| crystal | space group | case | functional | result |
|---|---|---|---|---|
| PtY2Te | R3m | - | r2SCAN+SOC | electronic DOS in a window of about ±0.2 eV centered on the Fermi energy 0.310 states/eV per atom; avg. Fermi velocity v_F 3.236 10⁵ m/s |
| ZnCuLaMg | F-43m | - | HISS | electronic DOS in a window of about ±0.2 eV centered on the Fermi energy 0.382 states/eV per atom; avg. Fermi velocity v_F 5.072 10⁵ m/s |
| Nb4Mo | I4/m | (110) surface, 10.3 Å film | DFT-PBEsol | electronic DOS in a window of about ±0.2 eV centered on the Fermi energy 1.060 states/eV per atom |
| Ni2PdTi3 | P4/mmm | (110) facet, 7.9 Å film | r2SCAN+rVV10 | electronic DOS in a window of about ±0.2 eV centered on the Fermi energy 1.107 states/eV per atom |
| AuPdSb2 | - | (10-10)-oriented film, about 15 Å thick, with As for the outermost Sb | optB86b-vdW | electronic DOS in a window of about ±0.2 eV centered on the Fermi energy 0.466 states/eV per atom |
| Ti3Mo2 | R-3m | (0001) surface, 18.3 Å film | DFT-r2SCAN | electronic DOS in a window of about ±0.2 eV centered on the Fermi energy 1.143 states/eV per atom |
| TaNbVW | F-43m | - | DFT-PBEsol | electronic DOS in a window of about ±0.2 eV centered on the Fermi energy 1.220 states/eV per atom; avg. Fermi velocity v_F 5.208 10⁵ m/s |
| Zr3VS8 | R-3m | sheet, 2 layers | rVV10 | electronic DOS in a window of about ±0.2 eV centered on the Fermi energy 0.381 states/eV per atom; degree of spin polarisation around E_F 99.18 %; maximum atom-resolved spin moment 1.009 Bohr magnetons |